Compound, Symmetry, System, Theory, Remark, Specific surface energy [J/m^2]
NiPt, R-3m, "(11-20) surface, 5.4 Å film", PET-OMat-S (machine-learned potential), -, 2.24
monoclinic ordered GeS₀.₄Te₀.₆, Cm, "(010) slab, 6.0 Å film", PBE, doubtful: it includes the strain energy of another functional's geometry, 0.32
pyrite-type NiS₂, -, "(001) slab, 5.5 Å film", PET-OMat-S (machine-learned potential), -, 0.21
orthorhombic ordered W₀.₅Mo₀.₅Si₂, Cmmm, "(010) slab, 11.7 Å film", MACE-MPA-0 (machine-learned potential), -, 2.25
tetragonal Ni₂MnGa, I4/mmm, "(100) slab, 5.6 Å film", vdW-DF-C09, doubtful: it includes the strain energy of another functional's geometry, 2.51
rhombohedral CoAuTl₂Al₂, R3̄m, "(112̄0) slab, 6.3 Å film", r2SCAN, doubtful: it includes the strain energy of another functional's geometry, 0.98
orthorhombic LaTaO₄, -, "(010) slab, 7.5 Å film", MACE-MPA-0 (machine-learned potential), -, 0.68
monoclinic InGa₂Al₂As₅, Cm, "(010) slab, 6.2 Å film", PBE+D3(BJ), doubtful: it includes the strain energy of another functional's geometry, 0.85
monoclinic AgCuO₂, C2/m, "(010) slab, 4.2 Å film", SevenNet-l3i5 (machine-learned potential), -, 1.47
tetragonal ordered Mg₀.₅Cd₀.₅Se, I4̄2d, "(110) slab, 4.2 Å film", PBE+D3, doubtful: it includes the strain energy of another functional's geometry, 0.47
hcp Ru, P63/mmc, "(10-10) surface, 7.1 Å film", EAM (force field), -, 2.93
tetragonal Zr₂Si, I4/mcm, "(100) slab, 6.6 Å film", LDA, doubtful: it includes the strain energy of another functional's geometry, 2.73